Calculated properties

Al₄Se₄BrClI₂ (space group P1) by SG4 => computed lowest direct bandgap 1.818 eV
ordered Cd₀.₈Zn₀.₂Te (space group I-4m2) by B1WC => computed lowest direct bandgap 1.471 eV [experiment: Cd0.8Zn0.2Te (alloy, F-43m): optical gap = 1.57 eV (300 K, transmission cut-on energy, optical transmission)]